platinum indium silicide PtInSi (P4/nmm); LDA (VWN); average DOS within approximately ±0.2 eV of the Fermi level 0.337 states/eV per atom
Ru2CoNiSi4 (Cmmm), +1% biaxial strain in the (010) plane; r2SCAN meta-GGA (remark: doubtful: the average over energy may be far from the value at the Fermi level itself, and can even change the other way); average DOS within approximately ±0.2 eV of the Fermi level 0.610 states/eV per atom
CuSn2Bi (P21/m), on the lattice of AgSn2Bi; DFT (PBEsol); average DOS within approximately ±0.2 eV of the Fermi level 0.553 states/eV per atom
Ca-Pt-Al-Sn compound CaPt2AlSn (P4/nmm); rSCAN; average DOS within approximately ±0.2 eV of the Fermi level 0.545 states/eV per atom
InAu2Sb (P4/mmm), -0.5% uniaxial strain along [100]; DFT (PBEsol); average DOS within approximately ±0.2 eV of the Fermi level 0.394 states/eV per atom; average band velocity magnitude at EF 10.63 10⁵ m/s
TaWMo3 (Cm), -2.4% biaxial strain in the (001) plane; DFT (PBEsol); average DOS within approximately ±0.2 eV of the Fermi level 0.469 states/eV per atom; E(ε) − E(0) 24.00 meV per atom; direction-averaged in-plane stress σip (positive for tension) -10.30 GPa
As2 B2 N1 Sb1 (Imm2); DFT (PBEsol); average DOS within approximately ±0.2 eV of the Fermi level 0.253 states/eV per atom
barium tungsten aluminum oxide Ba2WAlO6 (Fm-3m); DFT-LDA; average DOS within approximately ±0.2 eV of the Fermi level 0.445 states/eV per atom
Ge2 Pd3 Ru1 Si2 (P4mm), +1.5% biaxial strain parallel to (001); DFT (PBEsol); average DOS within approximately ±0.2 eV of the Fermi level 0.249 states/eV per atom; spin polarization near the Fermi level 21.51 %; highest spin moment of any atom 0.480 μ_B; E(ε) − E(0) 4.620 meV per atom; direction-averaged in-plane stress σip (positive for tension) 3.550 GPa
zirconium boride Zr2B3 (Cmcm); r²SCAN+rVV10; average DOS within approximately ±0.2 eV of the Fermi level 0.353 states/eV per atom
zirconium ruthenium cobalt germanide ZrRuCoGe (F-43m); PBEsol+SOC; average DOS within approximately ±0.2 eV of the Fermi level 0.453 states/eV per atom; highest spin moment of any atom 0.836 μ_B; maximum absolute local orbital moment 0.026 μ_B
indium niobium sulfide InNbS3 (P21/m); HSE06+D3(BJ); average DOS within approximately ±0.2 eV of the Fermi level 0.145 states/eV per atom
lanthanum bismuth oxide LaBiO2 (R-3m); HSE06 hybrid DFT; average DOS within approximately ±0.2 eV of the Fermi level 0.124 states/eV per atom
Nb-W compound Nb3W2 (C2/m), in the V3W2 lattice; optB88-vdW; average DOS within approximately ±0.2 eV of the Fermi level 0.488 states/eV per atom
Au-Sn-Bi compound Au6SnBi (Pmm2); AM05; average DOS within approximately ±0.2 eV of the Fermi level 0.324 states/eV per atom
Sc-Pt-Ni-Ga compound ScPtNiGa (P63mc); HSE06 hybrid DFT; average DOS within approximately ±0.2 eV of the Fermi level 0.501 states/eV per atom
CuZnGa2 (Cmcm); DFT (PBEsol); average DOS within approximately ±0.2 eV of the Fermi level 0.259 states/eV per atom
P1 Se5 Zr4 (C2/m), +1.6% biaxial strain parallel to (001); r²SCAN+D3(BJ)-ATM+SOC; average DOS within approximately ±0.2 eV of the Fermi level 0.349 states/eV per atom
V-Cr-Mn compound V4CrMn (P4/mmm); TPSS; average DOS within approximately ±0.2 eV of the Fermi level 0.850 states/eV per atom
Ag-Zn compound Ag7Zn3 (C2/m), -3% biaxial strain parallel to (001); DFT (PBEsol); average DOS within approximately ±0.2 eV of the Fermi level 0.245 states/eV per atom; E(ε) − E(0) 11.30 meV per atom; direction-averaged in-plane stress σip (positive for tension) -3.635 GPa
NbCu7 (Fm-3m); DFT-LDA; average DOS within approximately ±0.2 eV of the Fermi level 1.009 states/eV per atom; highest spin moment of any atom 0.000 μ_B
HfIrAg (Cmcm); HSE06 hybrid DFT; average DOS within approximately ±0.2 eV of the Fermi level 0.324 states/eV per atom
SnTaSe4 (C2/m); MS-PBEl; average DOS within approximately ±0.2 eV of the Fermi level 0.389 states/eV per atom
Se2 Sn1 Te2 Zn3 (P4/mmm); r2SCAN meta-GGA; average DOS within approximately ±0.2 eV of the Fermi level 0.222 states/eV per atom